Co at the Σ11 (113)[1-10] symmetric tilt grain boundary in fcc Ir (one solute atom per 0.86 nm²) was studied in DFT-r2SCAN (remark: only its sign was checked against measurements; may not be fully relaxed), where its Δ(2γ_int) per solute atom in the Rice-Wang model, solute in the as-cleaved position (negative = embrittling) equals -0.16 eV and its change in work of separation per unit area (solute left in its as-cleaved position) equals -0.03 J m-2.
S at the Σ9 (221)[1-10] symmetric tilt grain boundary in bcc Mo (one solute atom per 0.89 nm²) was studied in DFT-r2SCAN (remark: only its sign was checked against measurements), where its Rice-Wang change in cleavage work per impurity atom (negative when embrittling), impurity at its minimum-energy site on either cleaved surface equals -1.83 eV and its change in work of separation per unit area (solute at its most stable site on either fracture surface) equals -0.33 J m-2.
Within DFT-PBEsol, Pb solute at the Σ9(221)[1-10] STGB in fcc Al (area per solute atom of 0.96 nm²) (remark: only its sign in r2SCAN was checked against measurements) is found to have a Δ(2γ_int) per solute atom in the Rice-Wang model, solute in the as-cleaved position (negative = embrittling) of -0.83 eV.
Within DFT-PBEsol, Ta segregated at the Σ7 (21-30)[0001] symmetric tilt grain boundary in hcp Ru (area per solute atom of 0.61 nm²) (remark: only its sign in r2SCAN was checked against measurements; the host has moments that may be an artifact) is found to have a Rice-Wang change in cleavage work per impurity atom (negative when embrittling), impurity at its minimum-energy site on either cleaved surface of 0.32 eV.